At the band alignment (HSE06, as a correction to r2SCAN+rVV10) level, the (11-20) surface plane of moissanite-6H (silicon carbide) (atoms: as cut, against: water) shows a HER driving force of conduction-band electrons at pH 7 from HSE06 of 0.73 eV, a depth of the valence band edge below the water oxidation level at pH 7 with the HSE06 hybrid functional of 0.96 eV and a limiting driving force for water splitting at pH 7 (HSE06) of 0.73 eV.